DFT results

When In2AgNiPd in P3m1 is calculated with DFT-PBEsol, the electronic density of states near the Fermi level (within about 0.2 eV) is 0.533 states/eV per atom, the polycrystalline shear modulus in the Voigt-Reuss-Hill approximation is 36.16 GPa, the Hill Young's modulus E_H is 98.31 GPa, the C11 is 167.8 GPa, the C12 is 102.6 GPa and the C13 is 74.96 GPa.